Computed values

hydroxylated monoclinic HfO2(-111) surface (2.3 terminal OH/nm², 2.3 bridging OH/nm²), surface O atom (bonded to 2 Hf, and to Zr of the adsorbate; 0.7 Å below the adsorbate-free surface's top heavy atom) beside the adsorbed product of the step O-H* + O-Zr(C5H5)(NMe2)2* → (O)2Zr(C5H5)(NMe2)* + HNMe2 (earlier: ZrCp(NMe2)3 binds at O-H and loses NMe2 as HNMe2), coverage 0.76 per nm²; r²SCAN ΔSCF on r²SCAN+rVV10 geometries (remark: its lab check passed, but had no case like this; the product may have lower forms); E_B(O 1s) (adsorbate-free surface E_vac = 0, calibrated to one experimental line): 534.71 eV; O 1s chemical shift referenced to the substrate's own O 1s line: -0.49 eV; O 1s CLS in the initial-state approximation, relative to the substrate peak: -0.52 eV; final-state relaxation term in BE(O 1s) − BE(substrate O 1s): 0.03 eV
hydroxylated α-Al2O3(0001) termination with 15.3 μ-OH/nm², surface O atom (bonded to H and 2 Al, and to W of the adsorbate; donating 2 H bonds to O; level with the adsorbate-free surface's top heavy atom; one of 2 alike) beside the adsorbed product of the step O-H* + W(NtBu)2(NMe2)2 → O-W(NtBu)2(NMe2)* + HNMe2, coverage 0.73 per nm²; PBEsol ΔSCF on r²SCAN+rVV10 geometries (remark: its lab check passed, but had no case like this; the product may have lower forms); E_B(O 1s) (adsorbate-free surface E_vac = 0, calibrated to one experimental line): 535.50 eV; O 1s chemical shift referenced to the substrate's own O 1s line: 1.16 eV
hydroxylated α-quartz SiO2(10-10) with 7.6 vicinal silanol groups per nm², surface O atom (bonded to H and Si, and to In of the adsorbate; donating an H bond to O; level with the adsorbate-free surface's top heavy atom) beside the adsorbed product of the step O-H* + InMe3 → O-InMe2* + CH4, coverage 0.76 per nm²; PBEsol ΔSCF on r²SCAN+rVV10 geometries (remark: its lab check passed, but had no case like this; the product may have lower forms); E_B(O 1s) (adsorbate-free surface E_vac = 0, calibrated to one experimental line): 538.64 eV; O 1s chemical shift referenced to the substrate's own O 1s line: 0.56 eV
fluorinated wurtzite ZnO(0001), with 5.6 bridging F per nm², O atom (in C2H3O2; bonded to C, and to Zn of the surface; one of 2 alike) of reacted acetic acid (split into C2H3O2 (on Zn) and H (on F)), coverage 0.92 per nm²; PBEsol ΔSCF on r²SCAN+rVV10 geometries (remark: its lab check passed, but had no case like this; the slab has an unscreened polarization field; the slab's own field lowers the top's lines by roughly 0.2 eV against the substrate's; other products may be lower); E_B(O 1s) (adsorbate-free surface E_vac = 0, calibrated to one experimental line): 537.25 eV; O 1s chemical shift referenced to the substrate's own O 1s line: 1.10 eV
pristine (0001) facet of hexagonal-phase La2O3, surface O atom (bonded to 4 La; 0.7 Å below the adsorbate-free surface's top heavy atom) beside intact adsorbed acetylacetone (enol), coverage 0.83 per nm²; r²SCAN ΔSCF on r²SCAN+rVV10 geometries (remark: its lab check passed, but had no case like this; at best metastable, as a reacted form is lower; a little less sure, as it converged slowly); E_B(O 1s) (adsorbate-free surface E_vac = 0, calibrated to one experimental line): 533.03 eV